Calculated properties

Formula  Space group  Case  Functional  Remark  Result
Zn3P2  Pn-3m  on the lattice of Zn3As2  PBEsol  doubtful  density of states N(E) averaged over approximately EF ± 0.2 eV 0.157 states/eV per atom
YSc₂In₃N₆  C2/m  +0.5% equibiaxial strain in (010)  HSE03  -  calculated Eg 2.7 eV
ordered SnSe₁.₂₅S₀.₇₅  Cm  uniaxial strain ∥ [001]: +4.5%  HSE06@PBE  -  calculated Eg 1.3 eV
TlMnF₃  Pm3̄m  uniaxial strain ∥ [001]: +1.5%  r²SCAN  doubtful  hole conductivity effective mass (directional harmonic mean) 3.667 m_0
Sn2Ge3SSe4  Cm  -  r²SCAN  -  E_f -0.2 eV/atom
Mg2Zn3O5  Cm  -2.4% biaxial strain in the (001) plane  PBEsol  -  energy difference ΔE with respect to the unstrained lattice 6.424 meV/atom; ⟨σ∥⟩ (tension positive) -3.527 GPa
Sr₂SiMnO₆  P3̄m1  -  PBE  not the ground state  net magnetization 0.3 μB per atom
CaScGa₈  C2/m  shear strain of +1.5% between the [001] and [010] directions  PBEsol  -  average distance from each atom to its closest neighbor 2.614 angstrom; shortest bond length from Ca to its first coordination sphere 3.122 angstrom; distance from calcium to the furthest atom in its first coordination sphere 3.960 angstrom
O3-NaScO₂  -  +1.5% equibiaxial strain in (0001)  PBEsol  -  energy difference ΔE with respect to the unstrained lattice 4.863 meV/atom; ⟨σ∥⟩ (tension positive) 4.651 GPa
vacancy-ordered double perovskite Cs2MoCl6  Fm-3m  -  AM05  -  calculated Eg 0.0 eV
MoSeTe  P6₃mc  P = 4 GPa  rev-vdW-DF2  -  electron effective mass 0.46 m_0
In₄PN₃  P4̄3m  -  GFN1-xTB (tight binding)  -  empirical Vickers hardness estimate 3.681 GPa; longitudinal sound velocity vl (polycrystalline) 4.322 km/s; transverse elastic wave velocity in the polycrystal 2.082 km/s; Debye temperature from elastic constants 258.2 K
CuGaS₂  R3̄m  -  PBEsol  -  density of states N(E) averaged over approximately EF ± 0.2 eV 0.378 states/eV per atom; ⟨vF⟩ 4.344 10⁵ m/s
Tc  Im3̄m  -  r²SCAN  -  density of states N(E) averaged over approximately EF ± 0.2 eV 1.294 states/eV per atom; ⟨vF⟩ 6.318 10⁵ m/s; structural energy difference ΔE relative to the fcc phase 155.4 meV/atom
HfTaNb₂C₄  Cmmm  -  PBE  -  volume 12 Å3/atom
SrBr₂  Fm3̄m  constrained to the SrCl₂ lattice  MACE-MPA-0 (machine-learned potential)  -  G_VRH 17.93 GPa; modulus of elasticity (Hill average) 49.39 GPa; elastic tensor component C11 119.4 GPa; elastic tensor component C12 40.74 GPa; elastic tensor component C44 9.94 GPa; Hill-averaged Poisson ratio 0.377
LaPt₂GeSi  Pmm2  -  PBEsol  -  a-axis lattice constant 4.321 angstrom; b 4.324 angstrom; c 9.910 angstrom; D_calc 11.30 g/cm³; average distance from each atom to its closest neighbor 2.622 angstrom; shortest bond length from Si to its first coordination sphere 2.430 angstrom
Ti4CrMoN6  C2/m  +1.2% uniaxial strain along [100]  CHGNet 0.3.0 (machine-learned potential)  -  energy difference ΔE with respect to the unstrained lattice 0.474 meV/atom; σ_uniaxial (tensile > 0) 1.337 GPa
ScInN2  R-3m  -  PET-OMAD-S (machine-learned potential)  -  elastic tensor component C44 82.30 GPa; Hill-averaged Poisson ratio 0.258; longitudinal sound velocity vl (polycrystalline) 6.919 km/s; transverse elastic wave velocity in the polycrystal 3.951 km/s; Debye temperature from elastic constants 573.5 K
MoRu₄  P6̄m2  +2% equibiaxial strain in (0001)  r2SCAN+rVV10  -  density of states N(E) averaged over approximately EF ± 0.2 eV 0.915 states/eV per atom
Sr₂ZrRuO₆  I4/m  -  PBE  -  DOS(EF) 0.288 states/eV per atom; degree of spin polarisation around EF -100 %; largest atomic spin magnetic moment 1.089 Bohr magnetons; energy relative to the P4/mmm phase -55.09 meV/atom
V3PdCu3Zn  P4mm  -  PBEsol  -  a-axis lattice constant 3.700 angstrom; c 7.396 angstrom; D_calc 8.451 g/cm³; average distance from each atom to its closest neighbor 2.558 angstrom
Mn₂ZrTiO₆  R3  uniaxial ε_[11̄00] = +1.5%, ε⊥ = 0  PBEsol  -  largest atomic spin magnetic moment 3.989 Bohr magnetons; energy difference ΔE with respect to the unstrained lattice 2.079 meV/atom; σ_uniaxial (tensile > 0) 4.064 GPa
LiZnH2  P4/mmm  on the lattice of AgZnH2  r²SCAN  -  average distance from each atom to its closest neighbor 1.912 angstrom; mean Li-site bond distance (CN = 8) 2.672 angstrom
La₂MnFeO₆  P4/mmm  -  PBE  -  a-axis lattice constant 3.871 angstrom; c 7.803 angstrom; D_calc 6.881 g/cm³; average distance from each atom to its closest neighbor 2.091 angstrom
InFeO3  Cmcm  -  r²SCAN  -  net magnetization 0.0 μB per atom
CdZn₂O₃  Cm  -  PBE  -  shortest bond length from O to its first coordination sphere 1.963 angstrom; distance from oxygen to the furthest atom in its first coordination sphere 2.228 angstrom
HfTiSe10  -  sheet  HSE06  doubtful: the step to a band edge, which was taken from another method's bands, may not hold here  calculated Eg 0.0 eV
TaV₄N₅  P6̄m2  -  PBEsol  -  D_calc 8.510 g/cm³; average distance from each atom to its closest neighbor 2.072 angstrom; a-axis lattice constant 2.768 angstrom; c 13.37 angstrom; mean V-site bond distance (CN = 6) 2.061 angstrom
Li3Ga  Fm-3m  -  r²SCAN  -  volume 16 Å3/atom
B2 RuAl  Pm3̄m  -0.75% equibiaxial strain in (111)  TPSS  -  density of states N(E) averaged over approximately EF ± 0.2 eV 0.770 states/eV per atom; ⟨vF⟩ 5.666 10⁵ m/s
Ba2SrTi3O9  Cmmm  -  rigid-ion Morse (force field)  without LO-TO splitting  highest Γ-point phonon frequency 694 cm-1